| compound | case | theory | remark | quadrupole coupling C_Q of ⁷¹Ga [MHz] | field-gradient asymmetry η |
|---|---|---|---|---|---|
| amorphous phase of InGaZnO₄ (270 K/ps quench) | Ga atom (neighbours O at 1.83, 1.83 and 1.84 Å; H at 1.64 Å; nearest metal Zn at 2.93 Å; 1.64 Å from the defect) at an O vacancy holding one H (charge +1; as H on metal; the missing O was bonded to 1 Ga and 3 Zn; nearest metals Ga at 1.8 Å, Zn at 2.1 Å, Zn at 2.3 Å, Zn at 2.8 Å and Zn at 2.9 Å) | LAK on r²SCAN geometries | such values missed their lab check; a learned potential made the glass; the sign means little, as η is near 1 | 10.2 | 0.90 |